Calculated properties

NH4Se2Cl3 (P-1), species: HCl, start: crystal; r²SCAN+D4 (remark: the crystal is unstable); mean energy to give off all its HCl: 0.56 eV per molecule